Simulation summary

AlSe (space group C2/m) by LDA → calculated electronic band gap 1.10 eV
ThOsH6 (space group R-3m), +2% biaxial strain in the (10-10) plane by MACE-MPA-0+D3(BJ) (machine-learned potential) → volume 8.7 Å³ per atom